DFT results

[r2SCAN+SOC] Sr₂PdPtAu₂Al₄ [Amm2]: density of states within about 0.2 eV of the Fermi energy = 0.475 states/eV per atom
[LDA] Ti₂SiGe₃ [C2]: density of states within about 0.2 eV of the Fermi energy = 0.366 states/eV per atom
[PBEsol] MnCo4In3 [R-3m]: density of states within about 0.2 eV of the Fermi energy = 0.716 states/eV per atom, DOS spin polarization near EF = 18.55 %, highest spin moment of any atom = 3.190 μB
[r2SCAN] MgCuSTe [P4/mmm], at 4.5 GPa: density of states within about 0.2 eV of the Fermi energy = 0.376 states/eV per atom, Fermi velocity averaged over the Fermi surface = 5.568 10⁵ m/s
[r2SCAN+SOC] Pd₂CuIn [P4/mmm], -1% biaxial strain in the (110) plane: density of states within about 0.2 eV of the Fermi energy = 0.204 states/eV per atom, Fermi velocity averaged over the Fermi surface = 6.443 10⁵ m/s
[LDA] Pt2GeSi2 [P63/mmc]: density of states within about 0.2 eV of the Fermi energy = 0.329 states/eV per atom
[WC] Zr₂VSb [P4/mmm]: density of states within about 0.2 eV of the Fermi energy = 0.792 states/eV per atom, Fermi velocity averaged over the Fermi surface = 3.016 10⁵ m/s
[LDA (VWN)] SnS (tin monosulfide) [P6̄m2]: density of states within about 0.2 eV of the Fermi energy = 0.270 states/eV per atom, Fermi velocity averaged over the Fermi surface = 6.955 10⁵ m/s
[r2SCAN] RuNi₂Cu₂ [Imm2]: density of states within about 0.2 eV of the Fermi energy = 1.091 states/eV per atom
[BLYP] La₂Pd₂Sn [P4/mbm]: density of states within about 0.2 eV of the Fermi energy = 0.596 states/eV per atom
[MS0] W₃Mo₃Ni₂ [P4mm]: density of states within about 0.2 eV of the Fermi energy = 0.771 states/eV per atom
[HISS+SOC] LaYSbBi [R3m], -1% uniaxial strain along [11-20]: density of states within about 0.2 eV of the Fermi energy = 0.106 states/eV per atom
[vdW-DF-C09] CaPdCuGa₂ [I4̄m2], at 2.5 GPa: density of states within about 0.2 eV of the Fermi energy = 0.475 states/eV per atom
[WC] GaAl3N3As [P3m1]: density of states within about 0.2 eV of the Fermi energy = 0.159 states/eV per atom
[HSE06] Ti₅Mo₃ [P4/mmm], -2.25% uniaxial strain along [001], other dimensions held: density of states within about 0.2 eV of the Fermi energy = 0.943 states/eV per atom
[PBEsol] Fe₂Mn₅ [Immm] (remark: doubtful): density of states within about 0.2 eV of the Fermi energy = 1.422 states/eV per atom, DOS spin polarization near EF = -6.51 %, highest spin moment of any atom = 1.244 μB
[AM05] Zr₂TaC₂ [C2/c]: density of states within about 0.2 eV of the Fermi energy = 0.401 states/eV per atom
[LDA] Bi₂FeAlO₆ [P4/mmm]: density of states within about 0.2 eV of the Fermi energy = 0.415 states/eV per atom, DOS spin polarization near EF = -75.59 %, highest spin moment of any atom = 1.583 μB
[PBEsol] TeSe [Fm3̄m]: density of states within about 0.2 eV of the Fermi energy = 0.520 states/eV per atom, Fermi velocity averaged over the Fermi surface = 16.26 10⁵ m/s, isotropic shear modulus μ (Hill approximation) = 13.97 GPa, modulus of elasticity (Hill average) = 39.27 GPa, ΔE (vs. P1 phase) = 56.41 meV atom⁻¹, Poisson's ratio (Voigt–Reuss–Hill average) = 0.406
[rVV10] SnSi8C [R3m]: density of states within about 0.2 eV of the Fermi energy = 0.111 states/eV per atom
[r2SCAN] Au₂Bi₃ [P6₃/mmc]: density of states within about 0.2 eV of the Fermi energy = 0.447 states/eV per atom, isotropic shear modulus μ (Hill approximation) = 4.02 GPa, modulus of elasticity (Hill average) = 11.85 GPa, single-crystal elastic constant C11 = 81.84 GPa, single-crystal elastic constant C12 = 79.38 GPa, single-crystal elastic constant C13 = 65.39 GPa
[r2SCAN] Sr₂CoAuIn₄ [Amm2]: density of states within about 0.2 eV of the Fermi energy = 0.589 states/eV per atom
[PBEsol] Pt₃Au₇ [Amm2], on the lattice of Pt3Pd7: density of states within about 0.2 eV of the Fermi energy = 0.447 states/eV per atom
[vdW-DF2] FeNiSe₂ [Pnnm]: density of states within about 0.2 eV of the Fermi energy = 0.701 states/eV per atom, DOS spin polarization near EF = -17.47 %, highest spin moment of any atom = 2.099 μB
[r2SCAN-L] Ca₄AgSnN₂ [Amm2], +2.4% uniaxial strain along [001]: density of states within about 0.2 eV of the Fermi energy = 0.282 states/eV per atom
[LDA] WNiGa [Cmmm], on the lattice of WNiAl: density of states within about 0.2 eV of the Fermi energy = 0.595 states/eV per atom
[PBEsol+SOC] cubic Laves phase ScCo₂: density of states within about 0.2 eV of the Fermi energy = 1.327 states/eV per atom, highest spin moment of any atom = 0.706 μB, maximum absolute local orbital moment = 0.047 μB
[r2SCAN] Cs₂NbBr₆ [C2/m], on the lattice of Tl2NbBr6: density of states within about 0.2 eV of the Fermi energy = 1.067 states/eV per atom
[HISS] Hf₄Zr₂InBi₂ [Amm2]: density of states within about 0.2 eV of the Fermi energy = 0.257 states/eV per atom
[vdW-DF-C09] Pt₅Au [P4/mmm]: density of states within about 0.2 eV of the Fermi energy = 1.454 states/eV per atom
[PBEsol] PrNi5 [P6/mmm], +0.8% biaxial strain in the (0001) plane (remark: doubtful: the cells may differ in a second way, such as a distortion that only some of them made, so their differences needn't come from the stated change): density of states within about 0.2 eV of the Fermi energy = 2.143 states/eV per atom
[LDA] AuGaSTe [P3m1]: density of states within about 0.2 eV of the Fermi energy = 0.387 states/eV per atom